DFT results

r2SCAN predicts that SrMg<sub>2</sub>Sb<sub>2</sub>O<sub>8</sub> (P-3) has a C33 of 99.09 GPa, a C44 of 12.86 GPa, a Poisson's ratio ν<sub>H</sub> in the Hill approximation of 0.378, a longitudinal wave speed c<sub>L</sub> in a polycrystal of 5.071 km/s, a shear sound speed (polycrystalline) of 2.250 km/s and a θ<sub>D</sub>^el of 292.6 K.